gas-phase dissociation P(vinyl)2⁺ → P(vinyl)⁺ (rearranged) + C2H3; ωB97M-V//ωB97X-D3(BJ) (remark: not checked against measurements); dissociation energy at 0 K: 4.56 eV
gaseous Ru(CO)4⁺, doublet, cation of: tetracarbonylruthenium; ωB97X-D3(BJ); Hirshfeld charge on the Ru atom: 0.41 e; Hirshfeld charge on each carbonyl ligand: 0.15 e; Hirshfeld spin population on the Ru atom: 0.97; Hirshfeld spin population on each carbonyl ligand: 0.01